DFT results

## hydroxylated monoclinic HfO2(-111), with 2.3 terminal OH and 2.3 bridging OH per nm², O atom (in C5CrO5; bonded to C; O-C 1.15 Å) of the adsorbed product of the step Cr(CO)6 → Cr(CO)5* + CO, coverage 0.76 per nm²
PBEsol ΔSCF on r²SCAN+rVV10 geometries results
remark: its lab check passed, but had no case like this; the product may have lower forms; less sure, as electrons probably drifted into a level that the hole pulls down
O 1s core ionization energy (relative to the vacuum level of the surface with no adsorbate, calibrated using one experimental peak): 538.06 eV
ΔEB(O 1s) relative to the substrate line: 2.72 eV

## surface-hydroxylated bixbyite-structured Y2O3(111) bearing 3.1 bridge-bonded OH per nm², surface O atom (bonded to H and 3 Y; 0.6 Å below the adsorbate-free surface's top heavy atom) beside reacted HCOOH (split into CHO2 (on Y) and H (on O)), adsorbate coverage of 0.52 per nm²
PBEsol ΔSCF on r²SCAN+rVV10 geometries results
remark: its lab check passed, but had no case like this; other products may be lower
O 1s core ionization energy (relative to the vacuum level of the surface with no adsorbate, calibrated using one experimental peak): 535.77 eV
ΔEB(O 1s) relative to the substrate line: 2.62 eV

## fluorinated α-Al2O3(1-102) with 8.2 terminal and 8.2 bridging F per nm², surface O atom (bonded to 3 Al; 2.4 Å below the adsorbate-free surface's top heavy atom) beside reacted HfCl4 (split into Cl3Hf (on F) and Cl (on Al)), adsorbate coverage of 0.82 per nm²
PBEsol ΔSCF on r²SCAN+rVV10 geometries results
remark: its lab check passed, but had no case like this; the surface is metastable, as it has a lower form; other products may be lower
O 1s core ionization energy (relative to the vacuum level of the surface with no adsorbate, calibrated using one experimental peak): 539.83 eV
ΔEB(O 1s) relative to the substrate line: -1.15 eV

## bare Si(111) reconstructed 2×2 with adatoms and rest atoms, O atom (bonded to H and C) of intact adsorbed acetic acid, adsorbate coverage of 0.65 per nm²
PBEsol ΔSCF on r²SCAN+rVV10 geometries results
remark: the real surface's full reconstruction is left out; at best metastable, as a reacted form is lower; a bond of the surface opens
O 1s core ionization energy (relative to the vacuum level of the surface with no adsorbate, calibrated using one experimental peak): 537.69 eV

## hydroxylated anatase TiO2(001) surface (4.7 terminal OH/nm²), surface O atom (bonded to H and 2 Ti; 0.9 Å below the adsorbate-free surface's top heavy atom) beside reacted MeSO3H (split into CH3O3S (on Ti) and H (on O)), adsorbate coverage of 0.78 per nm²
r²SCAN ΔSCF on r²SCAN+rVV10 geometries results
remark: its lab check passed, but had no case like this; the real surface's full reconstruction is left out; other products may be lower
O 1s core ionization energy (relative to the vacuum level of the surface with no adsorbate, calibrated using one experimental peak): 537.00 eV
ΔEB(O 1s) relative to the substrate line: 1.35 eV
initial-state O 1s chemical shift referenced to the substrate signal: 0.08 eV
final-state contribution to the O 1s core-level shift relative to the substrate peak: 1.27 eV

## Si3N4 (amorphous, 4.3 NH2 + 4.3 NH per nm²), O atom (in a molecule with no bond to the surface; bonded to H and C; donating an H bond to N) of intact adsorbed iPrOH, adsorbate coverage of 0.86 per nm²
r²SCAN ΔSCF on r²SCAN+rVV10 geometries results
remark: its lab check passed, but had no case like this; one small patch, and a learned potential made the glass; the surface is metastable, as it has a lower form
O 1s core ionization energy (relative to the vacuum level of the surface with no adsorbate, calibrated using one experimental peak): 536.20 eV

## α-cristobalite SiO2(101) slab terminated by 2.4 Me3SiO and 2.4 OH groups per nm² of surface, surface O atom (bonded to H and Si, and to Ga of the adsorbate; 3.3 Å below the adsorbate-free surface's top heavy atom) beside intact adsorbed GaCl3, adsorbate coverage of 0.61 per nm²
HSE06 ΔSCF on r²SCAN+rVV10 geometries results
remark: its lab check passed, but had no case like this; one of several forms of this termination
O 1s core ionization energy (relative to the vacuum level of the surface with no adsorbate, calibrated using one experimental peak): 539.24 eV
ΔEB(O 1s) relative to the substrate line: 2.01 eV

## hydroxylated m-ZrO2(-111) at a bridging OH coverage of 4.5 nm⁻², surface O atom (bonded to 3 Zr, and to Ta of the adsorbate; 0.9 Å below the adsorbate-free surface's top heavy atom) beside the adsorbed product of the step O-H* + Ta(NtBu)(NEt2)3 → O-Ta(NtBu)(NEt2)2* + HNEt2, adsorbate coverage of 0.75 per nm²
HSE06 ΔSCF on r²SCAN+rVV10 geometries results
remark: its lab check passed, but had no case like this; the product may have lower forms
O 1s core ionization energy (relative to the vacuum level of the surface with no adsorbate, calibrated using one experimental peak): 534.65 eV
ΔEB(O 1s) relative to the substrate line: 0.02 eV

## hydroxylated hexagonal La2O3(0001) (10.0 OH/nm²), surface O atom (bonded to 5 La; 3.3 Å below the adsorbate-free surface's top heavy atom; one of 2 alike) beside reacted H2S (split into SH (on La) and H (on O)), adsorbate coverage of 0.83 per nm²
HSE06 ΔSCF on r²SCAN+rVV10 geometries results
remark: its lab check passed, but had no case like this; one of several forms of this termination; the surface is metastable, as it has a lower form; other products may be lower; a little less sure, as it converged slowly
O 1s core ionization energy (relative to the vacuum level of the surface with no adsorbate, calibrated using one experimental peak): 531.79 eV

## clean MgO(100) slab, surface O atom (bonded to 4 Mg, and to C of the adsorbate; 0.3 Å above the adsorbate-free surface's top heavy atom) beside intact adsorbed hexafluorobutadiene, adsorbate coverage of 0.71 per nm²
HSE06 ΔSCF on r²SCAN+rVV10 geometries results
remark: its lab check passed, but had no case like this; at best metastable, as a reacted form is lower
O 1s core ionization energy (relative to the vacuum level of the surface with no adsorbate, calibrated using one experimental peak): 537.02 eV
ΔEB(O 1s) relative to the substrate line: 3.32 eV

## Ir(111) slab with a p(2×2) array of O adatoms in threefold fcc positions (¼ monolayer), surface O atom (bonded to Ir, and to C of the adsorbate; 0.7 Å above the adsorbate-free surface's top heavy atom) beside reacted Co(CO)3(NO) (split into C2CoNO3 (on Ir) and CO (on Ir and O)), adsorbate coverage of 0.98 per nm²
r²SCAN ΔSCF on r²SCAN+rVV10 geometries results
remark: its lab check passed, but had no case like this; other products may be lower
O 1s BE (vs. EF, one-point calibration to experiment): 530.64 eV

## a-InGaZnO4 functionalized with OH at 6.9 groups/nm², surface O atom (bonded to Ga, and to Zr of the adsorbate; 0.1 Å above the adsorbate-free surface's top heavy atom) beside the adsorbed product of the step O-H* + O-Zr(NEtMe)3* → (O)2Zr(NEtMe)2* + HNEtMe (earlier: Zr(NEtMe)4 binds at O-H and loses NEtMe as HNEtMe), adsorbate coverage of 0.86 per nm²
PBEsol ΔSCF on r²SCAN+rVV10 geometries results
remark: its lab check passed, but had no case like this; one small patch, and a learned potential made the glass; the surface is metastable, as it has a lower form; the product may have lower forms
O 1s core ionization energy (relative to the vacuum level of the surface with no adsorbate, calibrated using one experimental peak): 535.11 eV
ΔEB(O 1s) relative to the substrate line: 0.46 eV

## bare Mo(110), O atom (bonded to C and Hf) of intact adsorbed Hf(OtBu)4, coverage 0.65 per nm²
RPBE ΔSCF on r²SCAN+rVV10 geometries results
remark: its lab check passed, but had no case like this
O 1s BE (vs. EF, one-point calibration to experiment): 531.05 eV

## TiN(111) covered by 2/3 ML O + 1/3 ML OH, both on the N sites that continue the bulk lattice, surface O atom (bonded to 3 Ti, and to Si of the adsorbate; 0.2 Å above the adsorbate-free surface's top heavy atom) beside the adsorbed product of the step O-H* + Si2Cl6 → O-Si(SiCl3)Cl2* + HCl (SiCl3 = trichlorosilyl), adsorbate coverage of 1.08 per nm²
r²SCAN ΔSCF on r²SCAN+rVV10 geometries results
remark: its lab check passed, but had no case like this; an idealized termination; the product may have lower forms
O 1s BE (vs. EF, one-point calibration to experiment): 532.24 eV

## metal-insulator-metal stack of monoclinic (010) HfO2 with (001) TiN electrodes and an additional oxygen dose of 7.5 × 10¹⁴ atoms/cm², O atom (bonded to 2 Ti at 1.92 to 1.94 Å and 1 Hf at 2.10 Å; bonded to the added Ti; 2.0 Å into the monoclinic HfO2(010) from the electrode's outer plane) at Ti on Hf's site (2.9 Å into the monoclinic HfO2(010) from the electrode's outer plane) in a stack
r²SCAN ΔSCF results
remark: atoms' shifts narrowly missed their lab check; one small model of the interface; the oxide's binding energies are probably too high
Fermi-level-referenced O 1s binding energy (calibrated with one measured line): 530.00 eV

## a-Ta2O5 functionalized with OH at 4.7 groups/nm², surface O atom (bonded to 2 H and Ta; donating an H bond to O; 2.0 Å below the adsorbate-free surface's top heavy atom) beside reacted SiH2Cl2 (split into ClH2Si (on O) and Cl (on Ta)), adsorbate coverage of 0.79 per nm²
PBEsol ΔSCF on r²SCAN+rVV10 geometries results
remark: its lab check passed, but had no case like this; one small patch, and a learned potential made the glass; the surface is metastable, as it has a lower form; other products may be lower
O 1s core ionization energy (relative to the vacuum level of the surface with no adsorbate, calibrated using one experimental peak): 538.98 eV
ΔEB(O 1s) relative to the substrate line: 3.64 eV